Simulation summary

According to LAK, Si on Hf's site in a stack of orthorhombic Hf0.5Zr0.5O2 between TiN(111) electrodes with 5.6 more O per nm² (2.0 Å from the electrode's outer plane at interface 1, at a site bonded to 7 O, 6.3×10¹³ per cm²) (remark: one site in one model; the defect moves or rebonds away from this site) has a defect-to-electrode electron transfer (Bader charge analysis) of -0.70 and a net Bader charge of the Si atom of 0.72 e.
According to r²SCAN+rVV10, the band of the antisymmetric O-H stretch of hydrogen-bonded OH2 bonded to Zn (4 modes per cell) on hydroxylated w-ZnO(10-10) with terminal OH, bridging OH and H2O coverages of 3.0, 3.0 and 3.0 nm⁻² respectively (lateral cell size 1.3 nm²) (remark: such values missed their lab check in r2SCAN+rVV10) has a harmonic band position averaged over modes with intensities as weights of 2974 cm^-1 and a ν̃_harm with H replaced by ²H of 2177 cm^-1.